With r2SCAN, we obtain for intermetallic WCo2Al (space group P4/mmm) a cell volume per atom of 12.0 Å^3/atom.